r2SCAN + transition-state theory predicts that H_i in a-SnO2 (structure 1, 156 atoms per cell) (remark: a learned potential made the glass; not checked against measurements) has a ratio of proton to deuteron diffusivity at 100 °C of 2.9, a ratio of proton to deuteron diffusivity at 200 °C of 2.1, a ratio of proton to deuteron diffusivity at 300 °C of 1.8 and a ratio of proton to deuteron diffusivity at 400 °C of 1.6.
RPBE gives diffusion of the interstitial H along the coincidence interface of Al-terminated θ-CuAl2(001) with N-terminated WC-type TaN(0001) (matched at 3:15 surface cells, rotated by 15°, TaN strained by 0.1% and -3.7%) (remark: the same calculation in r2SCAN missed its lab check; an idealized interface) a segregation energy relative to the same defect in bulk CuAl2 (negative = favourable) of -0.44 eV.
r2SCAN+rVV10 predicts that the band of the O-H stretch of OH bonded to Ta (3 modes per cell) at the reacting site before the step Ta-O-H* + HfCl4 → Ta-O-HfCl3* + HCl (earlier: TaCl5 binds at O-H and loses Cl as HCl, then H2O replaces the grafted group's Cl with OH, releasing HCl (four times)) on hydroxylated α-cristobalite SiO2(101) (single silanols, 4.9 OH/nm²) (A_cell = 1.6 nm²) has a d_avg of the bonds involved in the stretching mode of 0.962 angstrom and a Cartesian harmonic force constant k coupling the two atoms along their bond of 49.8 eV/Å².
DFT-PBEsol gives the band of the Si-N stretch of NH2 bonded to Si (2 modes per cell) on amorphous Si2N2O with 1.7 NH2, 3.4 OH and 3.4 NH per nm² (1.2 nm² cell) (remark: not checked against measurements; one small patch, and a learned potential made the glass; rough, from few k-points) an IR intensity per cell summed over both in-plane directions of 450 km/mol.
B3LYP-D4/C-PCM gives the aqueous oxidation of the Ge-Si bond of GeH(SiH3)2-SiH3 (a cluster model of SiGe) by ClO⁻ (3 further explicit waters, etchant at 1 mol/L, multistep oxidation) (remark: this method missed its lab check; only the oxidant's O transfer was searched, and its Cl transfer may be much faster; ωB97M-V's barriers for Ge and SiGe are far above those from measured etch rates) a Gibbs energy change at 25 °C on going from the structure at the foot of the ωB97M-V barrier to the one at its top of 53.6 kJ/mol.
DFT (r2SCAN) predicts that In_Al near the a-Al2O3/a-InGaZn4O7 interface (distance to interface 2 = 0.3 Å, in a-Al2O3, O coordination number 4) (remark: one site in one model; shallow levels aren't counted) has a stable charge q between the valence and conduction band edges of a-InGaZn4O7 of 0.00 e.
r2SCAN+rVV10 predicts that a shorted capacitor of polar (Pca21) HfO2 (111) between Ru(0001) electrodes (6 cation planes thick, hcp Ru strained to fit the film, abrupt single-domain model, polarization counted from cubic fluorite, with 1/2 O removed and 1/2 N added for each outermost cation at its top interface, polarized away from the top interface, at the interface that the polarization points away from) (remark: not checked against measurements) has a density of atomic contacts across the interface between film-side N and electrode-side Ru of 13.4 per nm², a minimum N(film)–Ru(electrode) interatomic distance d_min of 2.03 angstrom, an average length of interfacial contacts between N atoms of the film and Ru atoms of the electrode of 2.08 angstrom, a density of atomic contacts across the interface between film-side O and electrode-side Ru of 4.5 per nm², a minimum O(film)–Ru(electrode) interatomic distance d_min of 2.19 angstrom and an average length of interfacial contacts between O atoms of the film and Ru atoms of the electrode of 2.26 angstrom.
HSE06 on r2SCAN+rVV10 geometries predicts that tetragonal (P42/nmc) HfO2 co-doped with 6.25 at.% Al and 6.25 at.% Nb (cation basis) (film constrained in plane to the (001) net of the polar phase, biaxially strained by -2%, own lowest-energy orientation, alloy modeled by one Hf28Al2Nb2O64 SQS) (remark: not checked against measurements; the tetragonal cell is distorted, and is tetragonal only on average) has a highest occupied level relative to that of the polar Pca2_1 film, aligned at the anions of -0.19 eV and a CBM relative to the polar Pca21 film's CBM, anion-aligned of 0.01 eV.
optB88-vdW//rev-vdW-DF2 gives the reaction Si2Cl6* → 2 SiCl3* on Si-terminated CoSi2(111) precovered with 3.4 (Cp) per nm² (lateral cell area: 1.49 nm²) (remark: the same calculation in rev-vdW-DF2 missed its lab check on clean surfaces' barriers; the layer rearranges into a higher form than its reference, and a lower one may exist; the search may have missed a lower arrangement of the layer; the barrier may be too low, as DFT didn't follow the whole path; DFT didn't follow the whole path) an ETS − EIS, with the adsorbed reactant as initial state of 2.98 eV and a transition-state energy referenced to the vapor-phase reactant of 2.19 eV.
PBE0-D3(BJ)/SMD//B3LYP-D4 predicts that the breaking of the Ta-O bond in a cluster model of Ta2O5, TaO(OH)2-OTaO(OH)2, on reaction with HF2⁻ in the aqueous phase (6 extra explicit H2O, [etchant] = 1 M, incoming ligand coordinates to the metal first) (remark: this method missed its lab check; rough, as its top isn't a saddle; the metal has fewer neighbors than in many solids, so may react far more easily than its film; the metal may hold too few waters; ωB97M-V's barriers on metals are below measured ones; forms with a further bridge, which can be much lower, were left out) has a Gibbs free energy barrier at 25 °C (largest rise from the reactants or any preceding minimum) of 56.6 kJ/mol and a log10 of the Eyring rate constant per bond (s⁻¹) at 25 °C and 1 M etchant of 2.9.
r2SCAN with semicore states gives an In atom (bonded to 5 O at 2.09 to 2.26 Å) in non-crystalline In–Ga–Zn oxide with [In]:[Ga]:[Zn] = 10:1:1 (sample 7, generated by quenching, no defect introduced) (remark: such values missed their lab check, which had only other elements; a learned potential made the glass) a ¹¹⁵In C_Q of 211 MHz.
ωB97M-V/SMD//B3LYP-D4 predicts that the cleavage of the Ta–O bond by H3PO4 in water for the TaO(OH)2-OTaO(OH)2 cluster model of Ta2O5 (6 extra explicit H2O, [etchant] = 1 M, incoming ligand coordinates to the metal first) (remark: this method missed its lab check; includes the metal's uptake of water; the metal may hold too few waters; forms with a further bridge, which can be much lower, were left out) has an electronic energy change on forming the reactant complex from the isolated reactants of -211.6 kJ/mol, an electronic energy of transition state 1 (tantalum–oxygen bond formation) referenced to the infinitely separated reactants of -173.2 kJ/mol, a ΔE_elec(separated reactants → IM1, bond unbroken, new metal-bound group other than H2O) of -224.9 kJ/mol, an electronic energy of the hydrogen-transfer transition state (TS2) referenced to the infinitely separated reactants of -194.3 kJ/mol, an electronic energy ΔE of intermediate 2 measured from the isolated reactants, with the bond retained and a new non-aqua ligand on the metal of -207.0 kJ/mol and a relative electronic energy of TS3 (H transfer, separated reactants set to zero) of -169.2 kJ/mol.
HSE06 on r2SCAN geometries gives an O atom (bonded to 1 In and 2 Ga; to 2 Ga and 1 Zn without the defect; 2.04 Å from the defect) at an O vacancy (charge +2; the missing O was bonded to 2 Ga and 2 Zn; nearest metals Ga at 2.1 Å, Zn at 2.2 Å, Zn at 2.3 Å, Ga at 2.4 Å and In at 3.4 Å) in amorphous InGaZnO4 quenched at 3 K/ps (remark: such values missed their lab check; a learned potential made the glass; the sign means little, as η is near 1) a nuclear quadrupole coupling constant C_Q of ¹⁷O of 4.15 MHz.
ωB97M-V with measured sublimation enthalpies gives the reaction RuCl4(g) + 2 [Al(CH3)2Cl]2(g) → Ru(s) + 4 Al(CH3)Cl2(g) + 4 CH3(g) (remark: this method missed its lab check) a heat of reaction at 298 K (ΔH) of 2.52 eV.
r2SCAN molecular dynamics gives the recoil ejection of MgF2 from the surface of bare MgO(100) modified by 2:1 F-for-O replacement (0.7/nm²) (collective outward surface-normal recoil of 11.7 eV on MgF2 with its co-shared ligands, 4 Mg-O and 5 F-Mg substrate bonds, Mg 1.41 Å below the highest atom, 1.41 nm² cell, 0 K, one trajectory) a surface-normal KE of MgF2 at 8.86 fs of 10.56 eV, a surface-normal KE of MgF2 at 18.44 fs of 8.43 eV, a surface-normal KE of MgF2 at 28.82 fs of 6.16 eV, a surface-normal KE of MgF2 at 41.1 fs of 4.06 eV, a surface-normal KE of MgF2 at 57.71 fs of 2.26 eV and a surface-normal KE of MgF2 at 78.86 fs of 1.17 eV.
DD-PBE0 on HSE06 geometries gives the complex formed by chlorine incorporated on the oxygen sublattice and hafnium incorporated on the aluminum sublattice in alpha-aluminum oxide (charge +1, spin 1/2, about C1 symmetry, nucleus: Al with 5 O at 1.77 to 2.04 Å and 1 Cl at 2.13 Å, 4.06 Å from the atom with the most spin) (remark: the isotropic part lacks core polarization) an isotropic hyperfine parameter a for ²⁷Al of 41.3 MHz and an axial part b of the aluminum-27 hyperfine interaction (A∥ = A_iso + 2b) of 2.21 MHz.